{"compound": "the gas-phase ligand exchange WCl5 + Ga(CH3)3 → W(CH3)Cl4 + Ga(CH3)2Cl", "method": "ωB97X-D3(BJ)", "d(W-Cl) for the reacting bond of reactant 1 [Å]": 2.30, "Mayer bond order of the reacting W-Cl bond in the first reactant": 1.10, "Hirshfeld charge q_W in reactant 1 [e]": 0.51, "length of the reacting Ga–C bond in the second reactant [Å]": 1.97, "Mayer's bond order for the reacting gallium-carbon bond in the second-listed reactant": 1.03, "Hirshfeld (stockholder) charge of gallium in the second reactant [e]": 0.52}
{"compound": "the product complex of the gas-phase ligand exchange WHCl5 + AlH3 → WH2Cl4 + AlH2Cl", "system": "singlet", "method": "ωB97X-D3(BJ)", "W-Cl bond length (bond that breaks during the reaction) [Å]": 2.56, "Mayer bond order of the W–Cl bond broken in the reaction": 0.50, "Al-H bond length (bond that breaks during the reaction) [Å]": 2.58, "Mayer bond order of the Al–H bond broken in the reaction": 0.00, "r(W–H) for the bond made in the reaction [Å]": 1.68, "MBO(W–H) for the bond formed during the reaction": 0.79}
{"compound": "pre-reaction complex of the gas-phase ligand exchange WH2Cl3 + BH3 → WH3Cl2 + BH2Cl", "system": "spin-1/2 state", "method": "ωB97X-D3(BJ)", "W-Cl bond length (bond that breaks during the reaction) [Å]": 2.29, "Mayer bond order of the W–Cl bond broken in the reaction": 1.15, "B-H bond length (bond that breaks during the reaction) [Å]": 1.29, "Mayer bond order of the B–H bond broken in the reaction": 0.62, "r(W–H) for the bond made in the reaction [Å]": 1.92, "MBO(W–H) for the bond formed during the reaction": 0.30}